Calculated properties

rVV10 predicts that C2H9N4O4P in Cc (at 3 GPa) (remark: doubtful) has an electron band mass of 3.79 m_e.

HSE06+D3 predicts that CdI2-type NiO2 (uniaxial strain ∥ [0001]: +3%) has an electron band mass of 0.89 m_e.

rVV10 predicts that C16H16N2O4 in No. 2 (remark: doubtful) has an electron band mass of 5.13 m_e.

r2SCAN predicts that Sn2GeSi5 in Amm2 has an electron band mass of 0.14 m_e.

BEEF-vdW gives LuKTe2 in No. 194 an electron band mass of 0.50 m_e.

HSE06 gives Cd3Mg3S4Se2 in No. 156 (-1.5% (0001) biaxial strain) an electron band mass of 0.21 m_e.

LDA gives C14H24Ge2 in C2/m (remark: doubtful) an electron band mass of 2.52 m_e.

MGGAC predicts that Cd4GeSiO8 in P2/m (+1.6% biaxial strain in the (010) plane) has an electron band mass of 0.21 m_e.

rev-vdW-DF2 gives C3H5NTe2 in No. 2 (remark: doubtful) an electron band mass of 1.18 m_e.

WC gives MgZnSe2 in P3m1 an electron band mass of 0.12 m_e.

PBEsol gives Ag2SbGaTe4 in No. 5 (remark: doubtful: it relaxed to a cell whose proportions differ from the given one's by over 8%) an electron band mass of 0.28 m_e.

r2SCAN predicts that AuGaS2 in I-42d has an electron band mass of 0.08 m_e.

r2SCAN predicts that Cd3MgS2TeSe in No. 6 (using the MgZn3S2TeSe cell parameters) has an electron band mass of 0.18 m_e.

r2SCAN predicts that Ga3Sc5N8 in No. 21 (remark: doubtful) has an electron band mass of 0.42 m_e.

HSE06+D3 gives C2Cl4N3P in No. 63 (remark: doubtful) an electron band mass of 4.68 m_e.

r2SCAN predicts that Zn3Pb3S2Se4 in No. 8 has an electron band mass of 0.47 m_e.

r2SCAN gives MoZnO4 in No. 15 an electron band mass of 3.94 m_e.

PBEsol predicts that Rb2PbSe2 in Ibam (on the lattice of Rb2PbTe2) has an electron band mass of 1.32 m_e.

rVV10 gives COS in No. 160 (-1% (10-10) biaxial strain) (remark: doubtful) an electron band mass of 1.38 m_e.

HSE06 predicts that CaCu2Se2 in P-3m1 (on the lattice of CaCu2S2) has an electron band mass of 0.18 m_e.

r²SCAN+D3(BJ)-ATM gives C16F8I2 in No. 14 (pressure: 2 GPa) an electron band mass of 2.37 m_e.

r2SCAN predicts that beta-GaAgO2 (-0.5% (100) biaxial strain) has an electron band mass of 0.24 m_e.

AM05 gives TiZr3Sr4O12 in No. 123 (pressure: 2 GPa) an electron band mass of 0.69 m_e.

rSCAN gives ZnCdMg2Se4 in No. 8 an electron band mass of 0.15 m_e.